Computed values

single Pd atom adsorbed on W(110) / GGA-PBEsol (remark: the same calculation in r2SCAN+rVV10 missed its lab check on metal adatoms) / E$_{ad}$, free-atom reference (negative for exothermic adsorption): -5.079 eV
single adatom of Co on the Ru(0001) substrate capped with one pseudomorphic W layer / RPBE (remark: the same calculation in r2SCAN+rVV10 missed its lab check on metal adatoms; functionals disagree on its spin; the added element's arrangement is assumed) / E$_{ad}$, free-atom reference (negative for exothermic adsorption): -4.289 eV
single Fe atom adsorbed on Mo(110) / r²SCAN+rVV10 (remark: this method missed its lab check on metal adatoms) / E$_{ad}$, free-atom reference (negative for exothermic adsorption): -4.219 eV
a single Co adatom on Cu(111) under 1.5% of biaxial tension / GGA-PBEsol (remark: the same calculation in r2SCAN+rVV10 missed its lab check on metal adatoms) / E$_{ad}$, free-atom reference (negative for exothermic adsorption): -3.335 eV
a single Cu adatom on Ta(110) with Au in a quarter of its top layer / RPBE (remark: the same calculation in r2SCAN+rVV10 missed its lab check on metal adatoms; the added element's arrangement is assumed) / E$_{ad}$, free-atom reference (negative for exothermic adsorption): -3.016 eV